First-principles data

crystal  space group  case  method  ionization potential (IP) [eV]
monoclinic SiP2O7  P21/c  (001) surface, ending in O over P, from the bulk band edges  r2SCAN  11.2
(100) GaO4Ta surface  No. 12  O termination above Ga, O and O, from the bulk band edges  r2SCAN  7.5